| Crystal | Symmetry | Theory | Maximum PM-phase persistent d-shell moment [μB] | max. instantaneous d moment [μB] |
|---|---|---|---|---|
| hexagonal BaPd$_{6}$Si$_{4}$ | P$\bar{6}$m2, no. 187 | PBEsol+DMFT | 0.024 | 0.740 |